Simulation summary

Crystal	Space group	Functional	Remark	Surface energy per unit area [J/m^2]
(010)-oriented Ga2 Ge1 Hf1 Lu2 Mg2 O12 surface	Ibca	r2SCAN	may be polar	1.5